H absorbed interstitially just under the (110) surface of Cu, 1.8 H nm⁻², minimum-energy site for 2.15 Å ≤ depth ≤ 4.3 Å; rev-vdW-DF2; vertical offset of H above the highest atoms of the clean substrate -3.71 angstrom; distance from the hydrogen atom to its nearest copper neighbor 1.83 angstrom; net Bader charge of H -0.21 e
atomic H on the Ru/Si-terminated CsCl-type RuSi(110) surface, H coverage 9.6 atoms/nm² (7 per cell), most weakly bound adatom at its most stable site, the rest staying adsorbed; rev-vdW-DF2; vertical offset of H above the highest atoms of the clean substrate 1.52 angstrom; distance from the hydrogen atom to its nearest ruthenium neighbor 1.64 angstrom; distance from H to its nearest H neighbor in the adlayer 2.93 angstrom; net Bader charge of H -0.13 e
H in place of one Si atom in the top plane of the Si-terminated CoSi2(111) surface, H sits at the side of the vacancy, whose formation is included; rev-vdW-DF2 (remark: metastable, as the impurity lies lower away from the site); vertical offset of H above the highest atoms of the clean substrate -0.42 angstrom; H displacement from the ideal lattice site 1.00 angstrom; distance from the hydrogen atom to its nearest silicon neighbor 1.70 angstrom; distance from the hydrogen atom to its nearest cobalt neighbor 1.85 angstrom; net Bader charge of H -0.41 e; Δr_max (host atoms) 0.08 angstrom